Calculated properties

1. Li$_{4}$Na$_{2}$PSb in Pmm2: optPBE-vdW electron effective mass 0.33 m_0
2. SnBaLi$_{2}$Te$_{2}$Se$_{2}$ in Fmm2: PBEsol+SOC electron effective mass 0.37 m_0
3. Cd$_{2}$MgSTe$_{2}$ in P3m1: PBEsol+SOC electron effective mass 0.10 m_0
4. LiTiPdTl in F-43m: hybrid DFT (HSE06) electron effective mass 1.23 m_0
5. MgBe$_{5}$S$_{4}$Te$_{2}$ in P3m1: hybrid DFT (HSE06) electron effective mass 0.59 m_0
6. LiZn$_{2}$GaS$_{4}$ (lithium zinc gallium sulfide) in I-42m: SOGGA electron effective mass 0.22 m_0
7. Sr$_{6}$As$_{3}$I$_{2}$Cl in C2/m: DFT (PBEsol) (remark: doubtful) electron effective mass 0.41 m_0
8. Ba$_{2}$Al$_{2}$Se$_{5}$ (barium aluminum selenide) in P-3m1: vdW-DF3-opt1 (remark: doubtful) electron effective mass 0.25 m_0